First-principles data

cubic Ti2NbIn (Fm-3m)
functional: r2SCAN+rVV10
DOS within ~0.2 eV of E_F: 0.834 states/eV per atom
mean Fermi speed: 3.805 10⁵ m/s

monoclinic CuZn2AlSe4 (Pm)
functional: HSE06
computed electronic band gap: 1.33 eV

delta′-NbN (P63/mmc)
functional: mBEEF
DOS within ~0.4 eV of E_F: 0.200 states/eV per atom

Pt2Si (P31m)
functional: AM05
DOS within ~0.4 eV of E_F: 0.195 states/eV per atom

triclinic ordered Cs0.5Rb0.5Hg (P-1)
functional: HSE06
formation energy from the elements: -0.21 eV per atom

tetragonal PtS (P42/mmc), Sc substitutional on Pt (Sc_{Pt}), 1 in 16
functional: r2SCAN
a-axis lattice constant: 3.504 Å
c-axis length: 6.163 Å
avg. dopant–NN distance (4 neighbors): 2.533 Å
ΔV_atom/V_atom: 1.351 %

ZrSe (Cmcm)
functional: r2SCAN
DOS within ~0.4 eV of E_F: 0.384 states/eV per atom
arithmetic mean of the Voigt and Reuss shear moduli: 72.19 GPa
Hill Young's modulus E_H: 181.4 GPa
Poisson's ratio (Voigt–Reuss–Hill average): 0.256
longitudinal sound speed in the polycrystalline material: 5.582 km/s
polycrystalline shear wave velocity: 3.195 km/s

monoclinic Co2Pt2Cu3 (C2/m), (001) surface plane, 11.9 Å film
functional: HISS
net magnetic moment μ: 0.75 μB/atom

tetragonal CaYPt2 (P4/mmm)
functional: r2SCAN+SOC
volume: 21.1 A^3/atom

W2S3Se (P3m1)
functional: HSE06@PBE
computed largest E_g near the Fermi energy: 1.378 eV
computed electronic gap between occupied and empty levels: 1.378 eV

monoclinic ordered GeS0.5Se0.25Te0.25 (Cc), Sb substitutional on Te (Sb_{Te}), 1 in 4
functional: r2SCAN+rVV10
energy of substitution: 0.98 eV

rhombohedral Mg2InN (R-3m), (11-20) surface plane, 8.0 Å film
functional: HSE06
remark: doubtful
DOS within ~0.2 eV of E_F: 0.125 states/eV per atom